DFT results

YScN2 (space group P4/mmm), (110) surface, 9.5 Å film by DFT-PBE → E_vac − E_VBM 3.15 eV
wurtzite GeC (10-10) (space group P6_3mc), 5.6-Å-thick slab passivated with hydrogen by DFT-PBEsol → E_vac − E_VBM 4.58 eV
PbSi2C3 (100) (space group Imm2), 9.8-Å-thick slab by DFT-PBE → E_vac − E_VBM 5.04 eV
Sb2SeTe2 (space group R3m), atomically thin sheet, 1L by DFT (LDA) (remark: doubtful) → E_vac − E_VBM 5.68 eV
WS2, atomically thin sheet by DFT-r2SCAN → E_vac − E_VBM 5.89 eV
SnZnSSe (space group R3m), atomically thin sheet, 3 monolayers by HSE06@PBE (remark: doubtful) → E_vac − E_VBM 5.31 eV
ordered BiBr1.5Cl1.5, atomically thin sheet by LAK (remark: doubtful) → E_vac − E_VBM 7.92 eV
SnSiO4 (space group P-421m), (100) surface, 4.5 Å film by DFT (LDA) → E_vac − E_VBM 8.12 eV
SrTaNO2 (010) (space group Pmc2_1), 17.2-Å-thick slab by DFT-PBE → E_vac − E_VBM 5.58 eV
Ge4H, atomically thin sheet, Br substituted for the outermost H atoms by DFT-r2SCAN → E_vac − E_VBM 5.69 eV
rock-salt CsI (001), 15.3-Å-thick slab by DFT-r2SCAN → E_vac − E_VBM 5.70 eV [measured: CsI (Pm-3m): ionisation energy 6.4 eV (photoemission threshold)]
B3N2As (100) (space group Imm2), 4.3-Å-thick slab by DFT-PBE → E_vac − E_VBM 5.71 eV
ordered In0.5Ga0.5P0.5Sb0.5 (11-20) (space group P3m1), 6.4-Å-thick slab by PBE+D3(BJ) → E_vac − E_VBM 4.79 eV
ilmenite-type KSbO3 (11-20), 10.8-Å-thick slab by DFT-PBEsol → E_vac − E_VBM 6.43 eV
HfSiO4 (space group Cmmm), (010) surface, 9.8 Å film by DFT-PBEsol → E_vac − E_VBM 6.84 eV
BiSbSeTe2, atomically thin sheet by DFT-PBE → E_vac − E_VBM 5.20 eV
zinc-blende CdS (110) (space group F-43m), 4.1-Å-thick slab by WC → E_vac − E_VBM 5.91 eV [measured: CdS (phase not stated): ionisation energy 6.7 eV (single crystal, (110) face, 1x1 surface)]
In2CO (11-20) (space group P3m1), 7.4-Å-thick slab by DFT-PBE → E_vac − E_VBM 4.90 eV
BiTeI (space group P3m1), atomically thin sheet, 3 monolayers by PBE+D3(BJ) (remark: doubtful) → E_vac − E_VBM 4.67 eV
Sn2PbSeTe2 (11-20) (space group P3m1), 8.8-Å-thick slab by DFT-PBE → E_vac − E_VBM 4.38 eV
BiTeCl (space group P63mc), sheet, 2 layers by r2SCAN+D3(BJ) (remark: doubtful) → E_vac − E_VBM 7.09 eV
BiSb (11-20) (space group R3m), 11.0-Å-thick slab by DFT-HSE06 (remark: doubtful: the step to a band edge, which was taken from another method's bands, may not hold here) → E_vac − E_VBM 4.39 eV
Ge5STe4 (space group Cm), (010) surface, 4.1 Å film by DFT (LDA) → E_vac − E_VBM 4.72 eV
PtS2 (space group P-3m1), atomically thin sheet, 3 monolayers by HSE03 → E_vac − E_VBM 5.76 eV